When Mg2ScNb3N6 [No. 12] is calculated with r2SCAN, the position of the reflectivity dip is 480 nm and the dip reflectance is 25 %. We ran r2SCAN on Cu3Se2 [No. 113] and found that its position of the reflectivity dip is 620 nm and its dip reflectance is 17 %. We ran r2SCAN on Sc3OsAl3Si2 [No. 189] and found that its position of the reflectivity dip is 520 nm and its dip reflectance is 45 %. When TaPd2Au2 [No. 12] is calculated with r2SCAN, the position of the reflectivity dip is 460 nm and the dip reflectance is 51 %.